formula & space group & system & functional & result \\
\hline
platinum cobalt silicide (PtCo3Si4) & R3 & - & LDA & calculated Eg 0.00 eV \\
tantalum tungsten boride (TaW2B6) & R-3m & [11-20] axis strained uniaxially by -1.5% & r2SCAN & density of states N(E) averaged over approximately EF ± 0.2 eV 0.286 states/eV per atom; strain energy per atom 3.126 meV atom⁻¹; uniaxial stress (tension positive) -7.894 GPa \\
eta-Sn4Au & Ccce & [001] axis strained uniaxially by +1.6% & r2SCAN & distance from Au to its farthest first-shell neighbor 2.911 Å; mean lateral strain ε_lat -0.457 % \\
ordered Mg0.4Cd0.6S0.8Te0.2 & R3m & - & MACE-MPA-0 (machine-learned potential) & c44 12.29 GPa; VRH Poisson's ratio 0.355; vL (polycrystal) 4.108 km/s; polycrystalline transverse sound velocity 1.947 km/s; Debye characteristic temperature from elastic data 216.6 K \\